Within transition-state theory on optB88-vdW//r²SCAN+rVV10, the reaction MoCl5 → MoCl4* + Cl* at a full inhibitor layer of (dimethylamino)trimethylsilane (bound by SiMe3(NMe2) → SiC4H12N* + CH3*; 1.1 per nm²) on bare W-terminated WC(0001) (surface cell area 0.88 nm², p = 10 Pa) (remark: not checked against measurements; an upper limit; other bonds change too; with estimated vibrations) is found to have a lg(r<sub>net</sub> / s⁻¹) per site, competing pathways excluded, T = 250 °C of 4.1, a lg(r<sub>net</sub> / s⁻¹) per site, competing pathways excluded, T = 400 °C of 4.1 and a lg(r<sub>net</sub> / s⁻¹) per site, competing pathways excluded, T = 550 °C of 4.0. Within transition-state theory on r²SCAN+rVV10, dimethylbis(methylcyclopentadienyl)hafnium adsorbed on bare cobalt(0001) (surface cell area 1.47 nm², p = 10 Pa) is found to have a log10 of the equilibrium fractional coverage by the intact molecule at 250 °C, ignoring reactions of -0.7. H2 adsorbed on Cu<sub>2</sub>O(100) with 5.6 bridging OH per nm² (a model of copper's native oxide), carrying the product of O-H* + MoOF<sub>4</sub> → O-MoOF<sub>3</sub>* + HF (surface cell area 1.43 nm², p = 10 Pa) was studied in transition-state theory on HSE06-D3(BJ)//r²SCAN+rVV10 (remark: not checked against measurements; its electronic state is in doubt; the precursor's own reaction is doubtful), where its log10 of the equilibrium fractional coverage by the intact molecule at 250 °C, ignoring reactions equals -7.2. Within transition-state theory on rev-vdW-DF2//r²SCAN+rVV10, H2 adsorbed on a full inhibitor layer of ethanethiol (bound by EtSH → C2H5S* + ½ H2; 6.1 per nm²) on bare W(110) (1.48 nm² cell, gas at 10 Pa) (remark: r2SCAN+rVV10 missed its lab check on layers' densities and losses) is found to have a log10 of the equilibrium fractional coverage by the intact molecule at 250 °C, ignoring reactions of -6.2. The reaction [C2H2N3]* + HfCp(NMe2)3 → NMe2* + [C2H2N3]Hf(C5H5)(NMe2)2* (HfCp(NMe2)3 = (cyclopentadienyl)tris(dimethylamido)hafnium) at a full inhibitor layer of 1,2,4-triazole (bound by triazole + OH* → C2H2N3* + H2O; 4.2 per nm²) on amorphous HfO<sub>2</sub> surface with an OH density of 6.7 nm⁻² (surface cell area 1.19 nm²) was studied in rev-vdW-DF2//r²SCAN+rVV10 (remark: not checked against measurements; an unconfirmed saddle; one patch of a glass that a learned potential made), where its ΔE<sub>TS</sub> (vs. separated reactants) equals 1.20 eV and its E<sub>TS</sub> − E<sub>IS</sub>, with the adsorbed state as initial state (IS) equals 2.00 eV. The reaction Ru(C5H5)* + H2 → RuH* + CpH on amorphous WO3 with 4.1 OH per nm² (a model of tungsten's native oxide), carrying the product of O-H* + RuCp2 → O-Ru(C5H5)* + CpH (surface cell area 1.46 nm², p = 10 Pa) was studied in transition-state theory on r²SCAN+rVV10 (remark: not checked against measurements; one patch of a glass that a learned potential made; the precursor's own reaction is doubtful; the product can fall back, so it assumes a further step that takes 1 s; with estimated vibrations), where its lg(r<sub>net</sub> / s⁻¹) per site, competing pathways excluded, T = 150 °C equals -13.0, its lg(r<sub>net</sub> / s⁻¹) per site, competing pathways excluded, T = 250 °C equals -12.7, its lg(r<sub>net</sub> / s⁻¹) per site, competing pathways excluded, T = 350 °C equals -12.5 and its lg(r<sub>net</sub> / s⁻¹) per site, competing pathways excluded, T = 450 °C equals -12.4. Within transition-state theory on optB88-vdW//r²SCAN+rVV10, the reaction Hf(NMe2)4 → C8H23HfN4* + H* (by C-H scission, on the surface's metal atoms; Hf(NMe2)4 = tetrakis(dimethylamido)hafnium) on bare cubic TaN(100), distorted (1.54 nm² cell, gas at 10 Pa) (remark: r2SCAN+rVV10 missed its lab check on sticking probabilities; a structure isn't fully relaxed; includes a rearrangement of the surface; its electronic state is in doubt; the ideal slab's distortion is peculiar to this cell) is found to have an Arrhenius activation energy for reaction from the adsorbed state (250 °C) of 0.68 eV and a log10 of the forward rate constant from the adsorbed state (s⁻¹) at 250 °C of 4.7. The reaction O-[C3H9Si]* + LaCp3 → O-La(C5H5)2* + [C3H9Si]C5H5 (LaCp3 = tris(cyclopentadienyl)lanthanum) at a full inhibitor layer of (dimethylamino)trimethylsilane (bound by SiMe3(NMe2) + H* → SiC3H9* + C2H7N; 2.8 per nm²), less one molecule per cell, on amorphous SiO2 with 4.1 OH per nm² (1.45 nm² cell, gas at 10 Pa) was studied in transition-state theory on optB88-vdW//r²SCAN+rVV10 (remark: not checked against measurements; one patch of a glass that a learned potential made; the slab has a lower form; with estimated vibrations), where its log10 of the forward rate constant from the adsorbed state (s⁻¹) at 250 °C equals -17.7. H2 adsorbed on a full inhibitor layer of trimethoxy(propyl)silane (bound by Si(nPr)(OMe)3 → SiC6H15O3* + ½ H2; 1.8 per nm²) on bare platinum(111) (surface cell area 1.67 nm²) was studied in optB88-vdW//r²SCAN+rVV10 (remark: r2SCAN+rVV10 missed its lab check on layers' densities and losses), where its molecular E<sub>ads</sub>, negative for exothermic adsorption equals -0.08 eV. Within transition-state theory on rev-vdW-DF2//r²SCAN+rVV10, the reaction Mo(CO)6 → Mo(CO)5* + CO* at a full inhibitor layer of acetylacetone (enol) (bound by Hacac → C5H7O2* + ½ H2; 3.4 per nm²) on clean TiN (100) facet (surface cell area 1.78 nm², p = 10 Pa) (remark: not checked against measurements; with estimated vibrations) is found to have a decadic logarithm of the reverse reaction rate constant, k in s⁻¹, at 250 °C of 11.5. Methoxo(methyl)bis(methylcyclopentadienyl)hafnium adsorbed on clean NiAl (110) facet (surface cell area 0.92 nm²) was studied in transition-state theory on rev-vdW-DF2//r²SCAN+rVV10 (remark: not checked against measurements), where its E<sub>a</sub>(molecular desorption, 250 °C) in the Arrhenius rate law equals 0.96 eV, its log10 k<sub>des</sub> (k<sub>des</sub> in s⁻¹) for desorption of the intact molecule at 150 °C equals 8.5, its log10 k<sub>des</sub> (k<sub>des</sub> in s⁻¹) for desorption of the intact molecule at 250 °C equals 10.7, its log10 k<sub>des</sub> (k<sub>des</sub> in s⁻¹) for desorption of the intact molecule at 350 °C equals 12.1 and its log10 k<sub>des</sub> (k<sub>des</sub> in s⁻¹) for desorption of the intact molecule at 450 °C equals 13.2. Within transition-state theory on r²SCAN+rVV10, the reaction Ru(tmm)(CO)3 → C7H5O3Ru* + H* (by C-H scission; Ru(tmm)(CO)3 = tricarbonyl(trimethylenemethane)ruthenium) at a full inhibitor layer of butylsilane (bound by SiH3(nBu) → SiC4H10* + H2; 6.3 per nm²), less one molecule per cell, on bare ruthenium(0001) (surface cell area 1.57 nm², p = 10 Pa) (remark: not checked against measurements; from a constrained structure, not a true saddle; the final products' energy is unknown; the inhibitors move aside, over an unknown barrier; the reference layer relaxed to a lower form; with estimated vibrations) is found to have a lg(r<sub>net</sub> / s⁻¹) per site, competing pathways excluded, T = 150 °C of -50.8, a lg(r<sub>net</sub> / s⁻¹) per site, competing pathways excluded, T = 250 °C of -41.3 and a lg(r<sub>net</sub> / s⁻¹) per site, competing pathways excluded, T = 350 °C of -34.9. The reaction MoCl5 → MoCl4* + Cl* at a full inhibitor layer of butanethiol (bound by BuSH → C4H9S* + ½ H2; 5.9 per nm²) on bare copper(100) (surface cell area 1.01 nm²) was studied in r²SCAN+rVV10 (remark: an unconfirmed saddle), where its interatomic distance between the reacting molybdenum and chlorine atoms at the transition state equals 2.67 Å and its interatomic distance between the reacting chlorine and copper atoms at the transition state equals 2.99 Å. Within optB88-vdW//r²SCAN+rVV10, the reaction Hf(NMe2)4 → C8H23HfN4* + H* (by C-H scission; Hf(NMe2)4 = tetrakis(dimethylamido)hafnium) at a full inhibitor layer of butanethiol (bound by BuSH → C4H9S* + H*; 4.4 per nm²) on bare NiSi(010) surface, indexed in Pnma with b as the shortest axis (surface cell area 1.13 nm²) (remark: not checked against measurements; a product has no bond to the surface, and might desorb; the slab has a lower form) is found to have a final-state energy with products adsorbed, relative to reactants at infinite separation of 0.72 eV. Within transition-state theory on optB88-vdW//r²SCAN+rVV10, the reaction Ru(PhEt)(Et-chd) → Ru(PhEt)* + Et-chd (Ru(PhEt)(Et-chd) = (1-ethyl-1,4-cyclohexadiene)(ethylbenzene)ruthenium) on amorphous InGaZnO4 with 6.9 OH per nm² (1.16 nm² cell, gas at 10 Pa) (remark: r2SCAN+rVV10 missed its lab check on sticking probabilities; a lower path may exist; one patch of a glass that a learned potential made; the saddle may be that of another motion; the slab has a lower form; with estimated vibrations) is found to have a decadic logarithm of the reverse reaction rate constant, k in s⁻¹, at 250 °C of 3.1 and a log10 of the probability of reaction per gas-surface collision at 250 °C of -7.5. The reaction Ru(cymene)(chd·H)* + H2 → RuH(cymene)(chd·H)* + H* (with that H on an atom that held the fragment, and then RuC16H24 leaves to the gas) on a-TiO<sub>2</sub>:OH (4.1 per nm²) with O-Ru(cymene)(chd·H)* from the O-H* + Ru(cymene)(chd) step (surface cell area 1.46 nm², p = 10 Pa) was studied in transition-state theory on optB88-vdW//r²SCAN+rVV10 (remark: not checked against measurements; a lower path may exist; one patch of a glass that a learned potential made), where its log10 of the forward rate constant from the adsorbed state (s⁻¹) at 250 °C equals 0.1. The reaction Hf(OtBu)4 → Hf(OtBu)3* + OtBu* (Hf(OtBu)4 = tetrakis(tert-butoxo)hafnium) on amorphous Al<sub>2</sub>O<sub>3</sub> with no terminating surface groups (surface cell area 1.11 nm²) was studied in optB88-vdW//r²SCAN+rVV10 (remark: not checked against measurements; one patch of a glass that a learned potential made), where its final-state energy with products adsorbed, relative to reactants at infinite separation equals -4.96 eV. Within transition-state theory on r²SCAN+rVV10, the reaction Mo(cht)(CO)2* + H2 → Mo(cht)(CO)(H2)* + CO on AlN(0001), with NH2 on three in four of the top Al atoms and NH3 on the rest, carrying the product of Mo(cht)(CO)3 → Mo(cht)(CO)2* + CO (1.00 nm² cell, gas at 10 Pa) (remark: not checked against measurements; the ligand could probably leave far faster unaided; the polar slab has an unscreened field; with estimated vibrations) is found to have a lg(r<sub>net</sub> / s⁻¹) per site, competing pathways excluded, T = 150 °C of -20.4, a lg(r<sub>net</sub> / s⁻¹) per site, competing pathways excluded, T = 250 °C of -15.8, a lg(r<sub>net</sub> / s⁻¹) per site, competing pathways excluded, T = 350 °C of -12.7 and a lg(r<sub>net</sub> / s⁻¹) per site, competing pathways excluded, T = 450 °C of -10.4. Within ωB97M-V//r²SCAN+rVV10, bis(cyclopentadienyl)ruthenium adsorbed on 4H-SiC(0001), with one OH on each top Si atom (0.98 nm² cell) (remark: not checked against measurements; on the hexagonally stacked one of this polytype's two terraces) is found to have a molecular E<sub>ads</sub>, negative for exothermic adsorption of -0.63 eV. Within transition-state theory on r²SCAN+rVV10, the reaction Hf(NMe2)4 → C8H23HfN4* + H* (by C-H scission; Hf(NMe2)4 = tetrakis(dimethylamido)hafnium) at a full inhibitor layer of 3-hexyne (bound by hexyne → C6H9* + H*; 2.6 per nm²), less one molecule per cell, on clean TiSi<sub>2</sub>(001) with the C54 structure (surface cell area 1.57 nm², p = 10 Pa) (remark: not checked against measurements; from a constrained structure, not a true saddle; the slab has a lower form; with estimated vibrations) is found to have a decadic logarithm of the reverse reaction rate constant, k in s⁻¹, at 250 °C of 2.9 and a log10 of the probability of reaction per gas-surface collision at 250 °C of -4.9. The reaction N-H* + Mn(EtCp)2 → N-Mn(EtCp)* + EtCpH (Mn(EtCp)2 = bis(ethylcyclopentadienyl)manganese) on amorphous Si3N4 with 4.3 NH2 and 4.3 NH per nm² (1.16 nm² cell) was studied in r²SCAN+rVV10 (remark: not checked against measurements; its edge-sharing tetrahedra may be unusually reactive; one patch of a glass that a learned potential made; the slab has a lower form), where its product desorption energy equals 0.79 eV. The reaction Ru(acac)3 → C15H20O6Ru* + H* (by C-H scission; Ru(acac)3 = tris(acetylacetonato)ruthenium) on disordered RuO<sub>2</sub>/Ru(0001) with 3.8 OH nm⁻², a stand-in for ruthenium's native oxide (surface cell area 1.57 nm²) was studied in RPBE//r²SCAN+rVV10 (remark: r2SCAN+rVV10 missed its lab check on barriers; its electronic state is in doubt; one patch of a glass that a learned potential made), where its E<sub>TS</sub> − E<sub>IS</sub>, with the adsorbed state as initial state (IS) equals 0.69 eV and its ΔE<sub>TS</sub> (vs. separated reactants) equals 1.53 eV. Within transition-state theory on optB88-vdW//r²SCAN+rVV10, the reaction [C4H9S]* + MoO2Cl2 → Cl* + [C4H9S]MoO2Cl at a full inhibitor layer of butanethiol (bound by BuSH → C4H9S* + ½ H2; 5.7 per nm²), less one molecule per cell, on bare iridium(111) (surface cell area 1.59 nm², p = 10 Pa) (remark: not checked against measurements; from a constrained structure, not a true saddle; the adsorbed precursor is ionized, so this holds only at about one per cell; the products lie above the transition state; the separated products may be too high; the top may be a constrained point on the way into the layer; with estimated vibrations) is found to have a lg(r<sub>net</sub> / s⁻¹) per site, competing pathways excluded, T = 250 °C of -6.7, a lg(r<sub>net</sub> / s⁻¹) per site, competing pathways excluded, T = 400 °C of -4.0 and a lg(r<sub>net</sub> / s⁻¹) per site, competing pathways excluded, T = 550 °C of -2.2. The reaction Ge-H* + MoF6 → Ge-F* + MoHF5 on 2×1 reconstruction of the Si<sub>0.5</sub>Ge<sub>0.5</sub> (100) surface terminated with one hydrogen per dimerized atom (surface cell area 1.22 nm²) was studied in rev-vdW-DF2//r²SCAN+rVV10 (remark: r2SCAN+rVV10 missed its lab check on barriers; a higher saddle may lie on the way; one random arrangement of the alloy; the path was followed in a higher electronic state), where its ΔE<sub>TS</sub> (vs. separated reactants) equals 0.42 eV.